Simulation summary

compound	case	theory	remark	binding energy of the Ir 4f7/2 photoemission line (zero at the Fermi level, calibrated using one measured line) [eV]	Ir 4f7/2 BE shift from the substrate signal [eV]	Ir 4f7/2 CLS in the initial-state approximation, relative to the substrate peak [eV]	Ir 4f7/2 XPS shift due to final-state effects, measured from the substrate's own peak [eV]
bare Ir(111)	surface Ir atom (bonded to 9 Ir, and to N of the adsorbate; 0.1 Å above the adsorbate-free surface's top heavy atom) beside reacted SiH2(NHtBu)2 (split into C8H20N2Si (on Ir) and 2 × H (on Ir)), coverage 0.63 per nm²	r²SCAN ΔSCF on r²SCAN+rVV10 geometries	its lab check passed, but had no case like this; other products may be lower	60.63	-0.18	-0.26	0.08